1. anatase TiO₂:Hf (1 Hf_Ti per 8 f.u.), (001)-oriented film under -2% biaxial strain, space group P4̄, axes of the ideal anatase cell with a ≤ b: r2SCAN+rVV10 (remark: this method missed its lab check; r2SCAN+rVV10 missed a lab check of how strain shifts anatase's soft mode) soft-mode frequency along a 260 cm-1, soft-mode frequency along b 260 cm-1, soft-mode frequency along c 299 cm-1, soft-mode share of the ionic permittivity along a 0.54, soft-mode share of the ionic permittivity along b 0.54, soft-mode share of the ionic permittivity along c 0.41
2. perovskite-structured SrTiO₃, coherent epitaxial (001) film on SrRuO₃ substrate, space group P1, axes apc ≤ bpc: DFT (LDA) (remark: the same calculation in r2SCAN+rVV10 missed its lab check; functionals disagree on how polar it is; the cell is polar, so this may be a frozen ferroelectric's response; its symmetry isn't settled; r2SCAN+rVV10 missed a lab check of how strain shifts anatase's soft mode; omits the quantum motion that keeps real SrTiO3 non-polar) soft-mode frequency along a 18 cm-1, soft-mode frequency along b 18 cm-1, soft-mode frequency along c 72 cm-1, soft-mode share of the ionic permittivity along a 0.21, soft-mode share of the ionic permittivity along b 0.23, soft-mode share of the ionic permittivity along c 0.54
3. perovskite SrTiO3 with 1 Ga for Ti and 1 Ta for Ti in 4 formula units, lowest arrangement found, stress-free, space group P4, pseudocubic axes a ≤ b ≤ c: r2SCAN+rVV10 (remark: this method missed its lab check; functionals disagree on whether it's polar; the cell is polar, so this may be a frozen ferroelectric's response; omits the quantum motion that keeps real SrTiO3 non-polar) soft-mode frequency along a 101 cm-1, soft-mode frequency along b 101 cm-1, soft-mode frequency along c 106 cm-1, soft-mode share of the ionic permittivity along a 0.11, soft-mode share of the ionic permittivity along b 0.11, soft-mode share of the ionic permittivity along c 0.76
4. perovskite-structured LaGaO₃, stress-free Pnma crystal, a ≤ b ≤ c along the pseudocubic cell edges: DFT (LDA) (remark: the same calculation in r2SCAN+rVV10 missed its lab check) soft-mode frequency along a 166 cm-1, soft-mode frequency along b 157 cm-1, soft-mode frequency along c 157 cm-1, soft-mode share of the ionic permittivity along a 0.33, soft-mode share of the ionic permittivity along b 0.25, soft-mode share of the ionic permittivity along c 0.25
5. rutile TiO₂ with 2 Y_Ti and 2 H_i per 8-f.u. cell, lowest arrangement found, stress-free, space group Ima2, the ideal rutile cell's axes a ≤ b: DFT (LDA) (remark: the same calculation in r2SCAN+rVV10 missed its lab check; undoped rutile TiO2 comes out much too soft) soft-mode frequency along a 231 cm-1, soft-mode frequency along b 231 cm-1, soft-mode frequency along c 141 cm-1, soft-mode share of the ionic permittivity along a 0.45, soft-mode share of the ionic permittivity along b 0.45, soft-mode share of the ionic permittivity along c 0.22
6. Sr₂ZrO₄ (Ruddlesden-Popper), P42/ncm phase under +2% (001) epitaxial strain, Ruddlesden-Popper aristotype axes chosen so that a ≤ b: r2SCAN+rVV10 (remark: this method missed its lab check; r2SCAN+rVV10 missed a lab check of how strain shifts anatase's soft mode) soft-mode frequency along a 174 cm-1, soft-mode frequency along b 174 cm-1, soft-mode frequency along c 172 cm-1, soft-mode share of the ionic permittivity along a 0.52, soft-mode share of the ionic permittivity along b 0.52, soft-mode share of the ionic permittivity along c 0.32
7. perovskite-structured SrTiO₃, (111) film at 0% biaxial strain, space group Cc, pseudocubic axes a ≤ b ≤ c: DFT (PBEsol) (remark: the same calculation in r2SCAN+rVV10 missed its lab check; functionals disagree on whether it's polar; the cell is polar, so this may be a frozen ferroelectric's response; its symmetry isn't settled; r2SCAN+rVV10 missed a lab check of how strain shifts anatase's soft mode; omits the quantum motion that keeps real SrTiO3 non-polar) soft-mode frequency along a 25 cm-1, soft-mode frequency along b 23 cm-1, soft-mode frequency along c 23 cm-1, soft-mode share of the ionic permittivity along a 0.29, soft-mode share of the ionic permittivity along b 0.15, soft-mode share of the ionic permittivity along c 0.39
8. TiO₂ in the rutile structure with Ti partially replaced by Y and Mo (2 and 1, respectively, in 8 formula units), lowest-energy atomic arrangement found, Imm2 after optimization at zero stress, referred to ideal rutile axes a ≤ b: DFT (LDA) (remark: the same calculation in r2SCAN+rVV10 missed its lab check; the cell is polar, so this may be a frozen ferroelectric's response; undoped rutile TiO2 comes out much too soft) soft-mode frequency along a 168 cm-1, soft-mode frequency along b 168 cm-1, soft-mode frequency along c 58 cm-1, soft-mode share of the ionic permittivity along a 0.33, soft-mode share of the ionic permittivity along b 0.33, soft-mode share of the ionic permittivity along c 0.35
9. rutile TiO₂ with 1 Gd_Ti and 1 H_i per 8-f.u. cell, energetically most favorable arrangement found, stress-free (P1), referred to the ideal rutile cell with a ≤ b: DFT (LDA) (remark: the same calculation in r2SCAN+rVV10 missed its lab check; the cell is polar, so this may be a frozen ferroelectric's response; undoped rutile TiO2 comes out much too soft) soft-mode frequency along a 197 cm-1, soft-mode frequency along b 197 cm-1, soft-mode frequency along c 111 cm-1, soft-mode share of the ionic permittivity along a 0.15, soft-mode share of the ionic permittivity along b 0.19, soft-mode share of the ionic permittivity along c 0.30
10. (Ga, Cl) co-doped anatase TiO₂ (1 Ga_Ti + 1 Cl_O in 8 f.u.), most stable of the configurations tested, unstressed, P1 space group, axes in the ideal anatase setting with a ≤ b: r2SCAN+rVV10 (remark: this method missed its lab check) soft-mode frequency along a 267 cm-1, soft-mode frequency along b 546 cm-1, soft-mode frequency along c 380 cm-1, soft-mode share of the ionic permittivity along a 0.16, soft-mode share of the ionic permittivity along b 0.11, soft-mode share of the ionic permittivity along c 0.19
11. rutile-structured TiO₂ with Ti-site Sn substitution (1 in 8 f.u.), commensurately strained (110) film on RuO₂, C2/m structure, indexed on the ideal rutile cell with a ≤ b: DFT (LDA) (remark: the same calculation in r2SCAN+rVV10 missed its lab check; functionals disagree on whether it's polar; r2SCAN+rVV10 missed a lab check of how strain shifts anatase's soft mode; undoped rutile TiO2 comes out much too soft) soft-mode frequency along a 39 cm-1, soft-mode frequency along b 39 cm-1, soft-mode frequency along c 39 cm-1, soft-mode share of the ionic permittivity along a 0.34, soft-mode share of the ionic permittivity along b 0.34, soft-mode share of the ionic permittivity along c 0.15
12. a (110) superlattice of rutile TiO2 and ZrO2, 3 and 1 cation planes in turn, stress-free, space group Pm, the ideal rutile cell's axes a ≤ b: DFT (PBEsol) (remark: the same calculation in r2SCAN+rVV10 missed its lab check; the rutile cell can't hold a distortion that may lower it; functionals give different space groups; the cell is polar, so this may be a frozen ferroelectric's response; undoped rutile TiO2 comes out much too soft) soft-mode frequency along a 124 cm-1, soft-mode frequency along b 124 cm-1, soft-mode frequency along c 79 cm-1, soft-mode share of the ionic permittivity along a 0.67, soft-mode share of the ionic permittivity along b 0.67, soft-mode share of the ionic permittivity along c 0.31
13. perovskite SrTiO₃ with 1 Y and 1 Nb both substituting for Ti per 4 formula units, stress-free P1 cell, most stable ordering found, pseudocubic frame with a ≤ b ≤ c: r2SCAN+rVV10 (remark: this method missed its lab check; the cell is polar, so this may be a frozen ferroelectric's response; omits the quantum motion that keeps real SrTiO3 non-polar) soft-mode frequency along a 231 cm-1, soft-mode frequency along b 92 cm-1, soft-mode frequency along c 72 cm-1, soft-mode share of the ionic permittivity along a 0.20, soft-mode share of the ionic permittivity along b 0.15, soft-mode share of the ionic permittivity along c 0.16
14. anatase TiO2, (001) film at +1% biaxial strain, space group I41/amd, the ideal anatase cell's axes a ≤ b: DFT (LDA) (remark: the same calculation in r2SCAN+rVV10 missed its lab check; r2SCAN+rVV10 missed a lab check of how strain shifts anatase's soft mode) soft-mode frequency along a 221 cm-1, soft-mode frequency along b 221 cm-1, soft-mode frequency along c 354 cm-1, soft-mode share of the ionic permittivity along a 0.85, soft-mode share of the ionic permittivity along b 0.85, soft-mode share of the ionic permittivity along c 1
15. anatase TiO2 with 2 Ga for Ti and 1 W for Ti in 8 formula units, lowest arrangement found, stress-free, space group Cm, the ideal anatase cell's axes a ≤ b: DFT (PBEsol) (remark: the same calculation in r2SCAN+rVV10 missed its lab check) soft-mode frequency along a 146 cm-1, soft-mode frequency along b 132 cm-1, soft-mode frequency along c 312 cm-1, soft-mode share of the ionic permittivity along a 0.14, soft-mode share of the ionic permittivity along b 0.20, soft-mode share of the ionic permittivity along c 0.29
16. (La, N) co-substituted perovskite SrTiO₃ (1 La on Sr sites and 1 N on O sites per 8 formula units), stress-free C2 cell, most stable ordering found, pseudocubic frame with a ≤ b ≤ c: DFT (LDA) (remark: the same calculation in r2SCAN+rVV10 missed its lab check; functionals disagree on whether it's polar; the cell is polar, so this may be a frozen ferroelectric's response; omits the quantum motion that keeps real SrTiO3 non-polar) soft-mode frequency along a 102 cm-1, soft-mode frequency along b 102 cm-1, soft-mode frequency along c 65 cm-1, soft-mode share of the ionic permittivity along a 0.29, soft-mode share of the ionic permittivity along b 0.29, soft-mode share of the ionic permittivity along c 0.55
17. anatase TiO₂ co-doped with 2 Al and 2 Sb on Ti sites per 8 formula units, energetically most favorable arrangement found, stress-free (C2/m), referred to the ideal anatase cell with a ≤ b: DFT (LDA) (remark: the same calculation in r2SCAN+rVV10 missed its lab check) soft-mode frequency along a 178 cm-1, soft-mode frequency along b 73 cm-1, soft-mode frequency along c 457 cm-1, soft-mode share of the ionic permittivity along a 0.16, soft-mode share of the ionic permittivity along b 0.11, soft-mode share of the ionic permittivity along c 0.75
18. TiO₂ in the rutile structure with Ti partially replaced by Al and Ta (1 and 1, respectively, in 8 formula units), lowest-energy configuration found, (110) film under 0% biaxial strain, space group Cm, ideal rutile axes with a ≤ b: DFT (LDA) (remark: the same calculation in r2SCAN+rVV10 missed its lab check; for one orientation of the dopants; the cell is polar, so this may be a frozen ferroelectric's response; r2SCAN+rVV10 missed a lab check of how strain shifts anatase's soft mode; undoped rutile TiO2 comes out much too soft) soft-mode frequency along a 115 cm-1, soft-mode frequency along b 115 cm-1, soft-mode frequency along c 115 cm-1, soft-mode share of the ionic permittivity along a 0.31, soft-mode share of the ionic permittivity along b 0.31, soft-mode share of the ionic permittivity along c 0.10
19. SrTiO₃ in the perovskite structure with 1 H_i and 1 Ti-site Ga per 8 f.u., stress-free P1 cell, most stable ordering found, pseudocubic frame with a ≤ b ≤ c: DFT (PBEsol) (remark: the same calculation in r2SCAN+rVV10 missed its lab check; functionals disagree on whether it's polar; the cell is polar, so this may be a frozen ferroelectric's response; omits the quantum motion that keeps real SrTiO3 non-polar) soft-mode frequency along a 110 cm-1, soft-mode frequency along b 120 cm-1, soft-mode frequency along c 65 cm-1, soft-mode share of the ionic permittivity along a 0.14, soft-mode share of the ionic permittivity along b 0.17, soft-mode share of the ionic permittivity along c 0.43
20. rutile TiO2 with 2 Y for Ti and 1 O vacancy in 8 formula units, lowest arrangement found, (110) film at 0% biaxial strain, space group Imm2, the ideal rutile cell's axes a ≤ b: DFT (LDA) (remark: the same calculation in r2SCAN+rVV10 missed its lab check; for one orientation of the dopants; r2SCAN+rVV10 missed a lab check of how strain shifts anatase's soft mode; undoped rutile TiO2 comes out much too soft) soft-mode frequency along a 251 cm-1, soft-mode frequency along b 251 cm-1, soft-mode frequency along c 131 cm-1, soft-mode share of the ionic permittivity along a 0.30, soft-mode share of the ionic permittivity along b 0.30, soft-mode share of the ionic permittivity along c 0.21
21. perovskite cell of 8 SrTiO₃ units with 4 of its strontium atoms replaced by barium, one quasi-random cell, (001) film clamped to the lattice of SrMoO3, space group Cc, pseudocubic axes a ≤ b: r2SCAN+rVV10 (remark: this method missed its lab check; for one orientation of the dopants; the cell is polar, so this may be a frozen ferroelectric's response; r2SCAN+rVV10 missed a lab check of how strain shifts anatase's soft mode; omits the quantum motion that keeps real SrTiO3 non-polar) soft-mode frequency along a 149 cm-1, soft-mode frequency along b 149 cm-1, soft-mode frequency along c 93 cm-1, soft-mode share of the ionic permittivity along a 0.28, soft-mode share of the ionic permittivity along b 0.28, soft-mode share of the ionic permittivity along c 0.61
22. perovskite cell of 4 SrTiO₃ units with 1 of its strontium atoms replaced by barium, (111) film at +2% biaxial strain, space group Pm, pseudocubic axes a ≤ b ≤ c: DFT (LDA) (remark: the same calculation in r2SCAN+rVV10 missed its lab check; for one orientation of the dopants; the cell is polar, so this may be a frozen ferroelectric's response; its symmetry isn't settled; r2SCAN+rVV10 missed a lab check of how strain shifts anatase's soft mode; omits the quantum motion that keeps real SrTiO3 non-polar) soft-mode frequency along a 118 cm-1, soft-mode frequency along b 80 cm-1, soft-mode frequency along c 80 cm-1, soft-mode share of the ionic permittivity along a 0.15, soft-mode share of the ionic permittivity along b 0.46, soft-mode share of the ionic permittivity along c 0.46
23. anatase TiO₂ co-doped with 2 Ga and 1 Mo on Ti sites per 16 formula units, energetically most favorable arrangement found, stress-free (P4̄m2), referred to the ideal anatase cell with a ≤ b: DFT (LDA) (remark: the same calculation in r2SCAN+rVV10 missed its lab check) soft-mode frequency along a 253 cm-1, soft-mode frequency along b 253 cm-1, soft-mode frequency along c 334 cm-1, soft-mode share of the ionic permittivity along a 0.47, soft-mode share of the ionic permittivity along b 0.47, soft-mode share of the ionic permittivity along c 0.45
24. anatase cell of 8 TiO₂ units with calcium replacing 1 of the titanium atoms and 2 H in the interstices, most stable of the configurations tested, unstressed, P1 space group, axes in the ideal anatase setting with a ≤ b: DFT (LDA) (remark: the same calculation in r2SCAN+rVV10 missed its lab check) soft-mode frequency along a 281 cm-1, soft-mode frequency along b 148 cm-1, soft-mode frequency along c 265 cm-1, soft-mode share of the ionic permittivity along a 0.16, soft-mode share of the ionic permittivity along b 0.20, soft-mode share of the ionic permittivity along c 0.20
25. (100)-oriented anatase TiO₂/SnO₂ superlattice, 1 and 1 cation planes in turn, stress-free, space group Pmma, the ideal anatase cell's axes: DFT (PBEsol) (remark: the same calculation in r2SCAN+rVV10 missed its lab check) soft-mode frequency along a 105 cm-1, soft-mode frequency along b 36 cm-1, soft-mode frequency along c 394 cm-1, soft-mode share of the ionic permittivity along a 0.72, soft-mode share of the ionic permittivity along b 0.58, soft-mode share of the ionic permittivity along c 0.86
26. Sr₄Ti₃O₁₀ (Ruddlesden-Popper), (001) film at +1% biaxial strain, space group Fmm2, the ideal Ruddlesden-Popper cell's axes a ≤ b: DFT (PBEsol) (remark: the same calculation in r2SCAN+rVV10 missed its lab check; functionals disagree on whether it's polar; the cell is polar, so this may be a frozen ferroelectric's response; its symmetry isn't settled; r2SCAN+rVV10 missed a lab check of how strain shifts anatase's soft mode) soft-mode frequency along a 67 cm-1, soft-mode frequency along b 67 cm-1, soft-mode frequency along c 171 cm-1, soft-mode share of the ionic permittivity along a 0.39, soft-mode share of the ionic permittivity along b 0.39, soft-mode share of the ionic permittivity along c 0.30
27. (Ta, N) co-substituted perovskite SrTiO₃ (1 Ta on Ti sites and 1 N on O sites per 8 formula units), stress-free P1 cell, most stable ordering found, pseudocubic frame with a ≤ b ≤ c: DFT (PBEsol) (remark: the same calculation in r2SCAN+rVV10 missed its lab check; the cell is polar, so this may be a frozen ferroelectric's response; omits the quantum motion that keeps real SrTiO3 non-polar) soft-mode frequency along a 40 cm-1, soft-mode frequency along b 40 cm-1, soft-mode frequency along c 119 cm-1, soft-mode share of the ionic permittivity along a 0.13, soft-mode share of the ionic permittivity along b 0.20, soft-mode share of the ionic permittivity along c 0.19
28. perovskite cell of 4 SrTiO₃ units with 1 of its titanium atoms replaced by zirconium, coherent epitaxial (001) film on SrVO₃ substrate, space group P4, axes apc ≤ bpc: DFT (LDA) (remark: the same calculation in r2SCAN+rVV10 missed its lab check; for one orientation of the dopants; the cell is polar, so this may be a frozen ferroelectric's response; r2SCAN+rVV10 missed a lab check of how strain shifts anatase's soft mode; omits the quantum motion that keeps real SrTiO3 non-polar) soft-mode frequency along a 149 cm-1, soft-mode frequency along b 149 cm-1, soft-mode frequency along c 157 cm-1, soft-mode share of the ionic permittivity along a 0.13, soft-mode share of the ionic permittivity along b 0.13, soft-mode share of the ionic permittivity along c 0.28
29. perovskite cell of 4 SrTiO₃ units with 1 of its titanium atoms replaced by hafnium, coherent epitaxial (001) film on SrMoO₃ substrate, space group P1, axes apc ≤ bpc: DFT (LDA) (remark: the same calculation in r2SCAN+rVV10 missed its lab check; for one orientation of the dopants; the cell is polar, so this may be a frozen ferroelectric's response; r2SCAN+rVV10 missed a lab check of how strain shifts anatase's soft mode; omits the quantum motion that keeps real SrTiO3 non-polar) soft-mode frequency along a 89 cm-1, soft-mode frequency along b 29 cm-1, soft-mode frequency along c 207 cm-1, soft-mode share of the ionic permittivity along a 0.12, soft-mode share of the ionic permittivity along b 0.17, soft-mode share of the ionic permittivity along c 0.27
30. rutile-type TiO₂ with 1 substitutional Pb on the Ti sublattice and 1 vacancy on the O sublattice per 16-formula-unit cell, lowest-energy configuration in the search, zero-stress geometry, symmetry Cm, a ≤ b along the parent rutile axes: DFT (PBEsol) (remark: the same calculation in r2SCAN+rVV10 missed its lab check; the rutile cell is partly reconstructed; the rutile cell can't hold a distortion that may lower it; the cell is polar, so this may be a frozen ferroelectric's response; undoped rutile TiO2 comes out much too soft) soft-mode frequency along a 61 cm-1, soft-mode frequency along b 61 cm-1, soft-mode frequency along c 66 cm-1, soft-mode share of the ionic permittivity along a 0.10, soft-mode share of the ionic permittivity along b 0.10, soft-mode share of the ionic permittivity along c 0.29
31. anatase TiO₂ co-doped with 2 La and 1 W on Ti sites per 8 formula units, most stable of the configurations tested, unstressed, P1 space group, axes in the ideal anatase setting with a ≤ b: DFT (PBEsol) (remark: the same calculation in r2SCAN+rVV10 missed its lab check; the anatase cell is probably only metastable; the anatase cell is partly reconstructed) soft-mode frequency along a 46 cm-1, soft-mode frequency along b 483 cm-1, soft-mode frequency along c 107 cm-1, soft-mode share of the ionic permittivity along a 0.13, soft-mode share of the ionic permittivity along b 0.11, soft-mode share of the ionic permittivity along c 0.11
32. rutile TiO₂ codoped with 1 Sc_Ti and 1 Cl_O per 8 f.u., lowest-energy configuration in the search, zero-stress geometry, symmetry Cm, a ≤ b along the parent rutile axes: DFT (LDA) (remark: the same calculation in r2SCAN+rVV10 missed its lab check; the cell is polar, so this may be a frozen ferroelectric's response; undoped rutile TiO2 comes out much too soft) soft-mode frequency along a 50 cm-1, soft-mode frequency along b 50 cm-1, soft-mode frequency along c 130 cm-1, soft-mode share of the ionic permittivity along a 0.41, soft-mode share of the ionic permittivity along b 0.30, soft-mode share of the ionic permittivity along c 0.24